DFT results

[r2SCAN] C vacancy with added 2 H near the interface of nitrided SiO2 on the polar faces of 4H-SiC, 3.8 Å into the 4H-SiC from interface 1, the Si face, (0001), of 4H-SiC against nitrided SiO2 (remark: one site in one model; shallow levels aren't counted): stable charge with the Fermi level at the VBM of 4H-SiC = 2 e, stable charge with the Fermi level at the CBM of 4H-SiC = -2 e